DFT results

We ran HSE06 + SOC on MgCuYTe<sub>3</sub> in No. 11 and found that its intrinsic Seebeck coefficient at 600 K with DOS scattering is -104 uV/K and its intrinsic Seebeck coefficient at 900 K with DOS scattering is -106 uV/K. When Ba7Ti2Nb4O21 in R-3m (at 600 K) is calculated with r2SCAN meta-GGA, the size of cubic forces relative to harmonic forces in per cent for classical thermal motion is 22, the percentage share of four-phonon interactions in the scattering of heat-conducting phonons is 13 and the off-diagonal contribution to lattice thermal conductivity in percent is 39. We ran r2SCAN meta-GGA on SnAgLi<sub>2</sub> in No. 216 and found that its ħω_p is 6.6 eV, its square root of the mean-square Fermi velocity is 1.06 ×10⁶ m/s, its N_↑(E<sub>F</sub>) + N_↓(E<sub>F</sub>) is 0.26 per eV per atom, its electron–phonon coupling constant λ is 0.36, its electron–phonon transport coupling constant λ<sub>tr</sub> is 0.35 and its λ<sub>tr</sub>-weighted median phonon energy is 14 meV. We ran HSE06 + SOC on p-type carriers in WCu<sub>2</sub>S<sub>4</sub> in No. 111 and found that its S (600 K, doping 1e+18 cm⁻³) is 706 uV/K, its S (600 K, doping 1e+19 cm⁻³) is 508 uV/K, its S (600 K, doping 1e+20 cm⁻³) is 314 uV/K and its S (600 K, doping 1e+21 cm⁻³) is 142 uV/K. When NbCrO<sub>4</sub> in No. 12 is calculated with HSE06 hybrid DFT, the high-frequency dielectric constant is 4.53, the refractive index n is 2.13, the birefringence is 0.088, the reflectance in the transparent region below the gap is 0.130 and the electronic polarizability α<sub>e</sub> is 9.69 Å³ per formula unit. When MgBe2Te3 in Cc is calculated with r²SCAN+rVV10 and r²SCAN (remark: signs depend on the cell's orientation), the piezoelectric stress constant (e<sub>31</sub>) is -0.04 C/m2, the piezoelectric stress constant (e<sub>32</sub>) is -0.04 C/m2, the piezoelectric stress constant (e<sub>33</sub>) is 0.01 C/m2 and the piezoelectric stress constant (e<sub>35</sub>) is -0.02 C/m2. When NbO<sub>5</sub>P in No. 85 is calculated with r2SCAN meta-GGA, the hole Fröhlich coupling constant is 3.2 and the Fröhlich coupling constant α<sub>e</sub> is 3.3. When ZnTmCsSe<sub>3</sub> in No. 63 (at 600 K) is calculated with r²SCAN+rVV10, the cutoff frequency for 50% of the phonon heat transport in 100 nm grains is 44 cm-1 and the cutoff frequency for 90% of the phonon heat transport in 100 nm grains is 133 cm-1.